First-principles data

## gas-phase dissociative ionization e⁻ + HfCpCl2 → HfCl2 + Cp⁺ + 2 e⁻
r²SCAN-D4//ωB97X-D3(BJ) results
remark: not checked against measurements
thermochemical reaction threshold ΔE(0 K): 12.89 eV

## the gas-phase dissociative ionization e⁻ + MoCl5(SH) → MoCl4(SH) + Cl⁺ + 2 e⁻
B2GP-PLYP-D3(BJ)//ωB97X-D3(BJ) results
remark: not checked against measurements
thermochemical reaction threshold ΔE(0 K): 14.31 eV